DFT results

Calculations on BaGd2PdO5 (P4/mbm) with r²SCAN yield a root mean square atomic displacement (O, ∥ c, 298 K) of 0.087 angstrom and a u_rms of O perpendicular to c at 298 K of 0.094 angstrom.

With r²SCAN + SOC, we obtain for BiInTe3 (P21/m) (remark: The undoped crystal's own electrons and holes change the coefficient by 10 μV/K or more up to 10¹⁹ per cm³ at 300 K, up to 10²⁰ at 600 K and up to 10²⁰ at 900 K, and the second set's often at heavier doping and lower temperature too. Those values, of which some even have their sign reversed, hang on the gap, and on giving electrons and holes the same relaxation time. r2SCAN usually makes a gap too narrow. HSE06 gives these bands a gap of 0.24 eV) a conductivity-to-relaxation-time ratio (undoped, most conductive direction, 300 K) of 0.36 ×10¹⁸ per Ω m s, a conductivity-to-relaxation-time ratio (undoped, most conductive direction, 600 K) of 3.0 ×10¹⁸ per Ω m s, a conductivity-to-relaxation-time ratio (undoped, most conductive direction, 900 K) of 7.1 ×10¹⁸ per Ω m s, an undoped electrical conductivity normalised by relaxation time τ (second principal axis, 300 K) of 0.28 ×10¹⁸ per Ω m s, an undoped electrical conductivity normalised by relaxation time τ (second principal axis, 600 K) of 2.3 ×10¹⁸ per Ω m s and an undoped electrical conductivity normalised by relaxation time τ (second principal axis, 900 K) of 5.0 ×10¹⁸ per Ω m s.

With r²SCAN + SOC, we obtain for SrCaZnSb2 (Cmc21) (remark: The undoped crystal's own electrons and holes change the coefficient by 10 μV/K or more up to 10¹⁹ per cm³ at 600 K and up to 10¹⁹ at 900 K, and the second set's often at heavier doping and lower temperature too. Those values, of which some even have their sign reversed, hang on the gap, and on giving electrons and holes the same relaxation time. r2SCAN usually makes a gap too narrow. HSE06 gives these bands a gap of 0.42 eV) an a-axis electrical conductivity per relaxation time σ/τ of the undoped material at 300 K of 0.0086 ×10¹⁸ per Ω m s, an a-axis electrical conductivity per relaxation time σ/τ of the undoped material at 600 K of 0.34 ×10¹⁸ per Ω m s, an a-axis electrical conductivity per relaxation time σ/τ of the undoped material at 900 K of 1.5 ×10¹⁸ per Ω m s, an intrinsic σ/τ along b at 300 K of 0.0028 ×10¹⁸ per Ω m s, an intrinsic σ/τ along b at 600 K of 0.11 ×10¹⁸ per Ω m s and an intrinsic σ/τ along b at 900 K of 0.47 ×10¹⁸ per Ω m s.

With HSE06 + SOC, we obtain for CuSnAsS4 (Imma) an a-axis electrical conductivity per relaxation time σ/τ of the undoped material at 600 K of 0.016 ×10¹⁸ per Ω m s, an a-axis electrical conductivity per relaxation time σ/τ of the undoped material at 900 K of 0.24 ×10¹⁸ per Ω m s, an intrinsic σ/τ along b at 600 K of 0.012 ×10¹⁸ per Ω m s, an intrinsic σ/τ along b at 900 K of 0.19 ×10¹⁸ per Ω m s, a conductivity-to-relaxation-time ratio (undoped, c direction, 600 K) of 0.011 ×10¹⁸ per Ω m s and a conductivity-to-relaxation-time ratio (undoped, c direction, 900 K) of 0.18 ×10¹⁸ per Ω m s.